{"formula": "Cs₃PS₇Sn", "sg": "P1̄", "case": "119Sn Mössbauer effect", "xc": "r2SCAN+rVV10", "Sn IS vs. CaSnO₃ or SnO₂ [mm/s]": 1.40, "ΔEQ(Sn) [mm/s]": -1.39, "zz component of the Sn electric-field-gradient tensor in its principal axis system [×10²¹ V/m²]": 14.9, "asymmetry parameter of the electric field gradient at Sn": 0.88}
{"formula": "Ba3ZrRu2O9", "sg": "P63/mmc", "xc": "r²SCAN", "partial DOS of Ba 5d states at EF per eV and Ba atom": 0.041, "partial DOS of Zr 4d states at EF per eV and Zr atom": 0.081, "partial DOS of Ru 4d states at EF per eV and Ru atom": 1.35, "partial DOS of O 2p states at EF per eV and O atom": 0.14}
{"formula": "Magnéli phase O₉Ti₅", "xc": "r2SCAN+U", "average partial charge on titanium by Bader partitioning [e]": 2.27, "average partial charge on oxygen by Bader partitioning [e]": -1.26}
{"formula": "Cu₆Ga₆Sc", "sg": "Immm", "xc": "r²SCAN", "volume-normalized absorption cross section of a small nanosphere in water (400–700 nm) [μm²/μm³]": 11, "volume-normalized absorption cross section of a small nanosphere in water (700–1350 nm) [μm²/μm³]": 4.5}
{"formula": "Bi₂K₃PuS₆", "sg": "C2/m", "xc": "r2SCAN+rVV10", "number of electrons in occupied 5f states per Pu atom": 5.3, "Pu 5f-band center vs. VBM (occupied states) [eV]": -0.55, "number of electrons in occupied 3p states per S atom": 4.8, "S 3p-band center vs. VBM (occupied states) [eV]": -2.75}
{"formula": "HgZnGeS4", "sg": "I-4", "xc": "r2SCAN shifted to the HSE06 gap", "ordinary-ray index of refraction at a wavelength of 589 nm": 2.70, "refractive index n in the crystallographic c direction at λ = 589 nm": 2.67}
{"formula": "Ca₂Co", "sg": "I4/mmm", "xc": "r²SCAN", "spectral width of the hyperbolic regime [eV]": 0.00, "average interband dielectric loss factor ε″ over the 800–2500 nm band": 27}
{"formula": "Ba₄Cl₁₀Sr", "sg": "I4/m", "xc": "r2SCAN+rVV10", "effective mass of conduction electrons within the a–b plane [mₑ]": 1.4, "electron mass parallel to the c-axis [mₑ]": 0.91}